[r2SCAN] Sc3MgIn2 [C2/m]: E_f = -0.4 eV per atom
[r2SCAN+rVV10] CF/PdSe2 bilayer: E_b = 12.1 meV/Å^2, d_int = 3.01 Å, interfacial dipole = -0.0262 eV
[r2SCAN+rVV10] BeSiN2(010)/Ge(111) junction: interfacial work of separation = 1.31 J/m2, minimum interfacial distance = 1.96 Å, interfacial dipole = 0.257 eV
[r2SCAN+rVV10] zinc-blende CdSe [F-43m]: magnetization M = 0.0 Bohr magnetons per atom
[r2SCAN+rVV10] In(110)/β-W(100) junction, coincidence cell 2: interfacial work of separation = 2.94 J/m2, minimum interfacial distance = 2.79 Å, contact potential = -0.488 eV
[r2SCAN+rVV10] MgSe(100)/Ge(100) junction, coincidence cell 3: interfacial work of separation = 0.812 J/m2, minimum interfacial distance = 2.58 Å, interfacial dipole = -1.13 eV
[r2SCAN+rVV10] Fm-3m TiN(100) on Fm-3m Na2S(111) (remark: this method failed a lab check: work of separation): interfacial work of separation = 0.374 J/m2
[r2SCAN+rVV10 with HSE06 band edges] film of TmOI(001) on KF(100) (remark: 4f levels left out): band offset VBM(film) − VBM(substrate) = 1.57 eV, band offset CBM(film) − CBM(substrate) = -2.82 eV
[r2SCAN with HSE06 band edges] Pb on AlGaAs2(110) (remark: this method failed a lab check: a barrier's change between two contacts on one III–V crystal; this method failed a lab check: a barrier's change between two nitrides or other such compounds on Si or Ge): electron injection barrier = 1.16 eV, hole injection barrier = 0.575 eV
[r2SCAN+rVV10] CaO(100)/hexagonal GaN(11-20) junction: interfacial work of separation = 0.876 J/m2, minimum interfacial distance = 1.97 Å, interfacial dipole = -2.12 eV
[r2SCAN+rVV10] La4O4Se3(100)/CaSe(100) junction: interfacial work of separation = 0.717 J/m2, minimum interfacial distance = 2.38 Å, interfacial dipole = -0.463 eV
[r2SCAN+rVV10] Al(110)/Nb3Si2(110) junction: interfacial work of separation = 3.36 J/m2, minimum interfacial distance = 2.48 Å, contact potential = -0.416 eV
[r2SCAN] amorphous SiO2 covered by W3Pb (remark: a learned potential made the glass): Φ_m,eff = 4.26 eV, work function of the separated electrode = 4.29 eV, work of separation with slabs frozen at the interface geometry = 0.229 J/m2
[r2SCAN+rVV10] CuS2(110)/BaAgP(11-20) junction: minimum interfacial distance = 2.07 Å, interfacial dipole = 1.80 eV
[r2SCAN+rVV10 with HSE06 band edges] film of ZnTe(100) on ZnGa2O4(100), coincidence cell 2: band offset VBM(film) − VBM(substrate) = 3.42 eV, band offset CBM(film) − CBM(substrate) = 1.04 eV
[r2SCAN] Pd2Ge on Ge(110): interfacial energy per unit area (γ_int) = 0.908 J/m2